First-principles data

SrCaIBr₃ [Pc] / r2SCAN, of the electrons alone, at long wavelengths / Δn: 0.015 / refr. index: 1.853
Ba2MgB2S6 [R-3m] / HSE06, of the electrons alone, at long wavelengths / Δn: 0.348 / refr. index: 2.148
RbI₂O₅F [Pc] / r2SCAN, of the electrons alone, at long wavelengths / Δn: 0.223 / refr. index: 1.765
PbTi(BO3)2 [R-3] / HSE06, of the electrons alone, at long wavelengths / Δn: 0.100 / refr. index: 2.064
Ra₂ZrSe₄ (radium zirconium selenide) [I4/mmm] / r2SCAN, of the electrons alone, at long wavelengths / Δn: 0.271 / refr. index: 2.725
Te3O7 [P-1] / r2SCAN, of the electrons alone / Δn: 0.489 / refr. index: 2.194
LiCuO2 [P41212] / r2SCAN, of the electrons alone, at long wavelengths / Δn: 0.824 / refr. index: 3.353
Ba₂HfS₄ (barium hafnium sulfide) [I4/mmm] / r2SCAN, of the electrons alone, at long wavelengths / Δn: 0.117 / refr. index: 2.479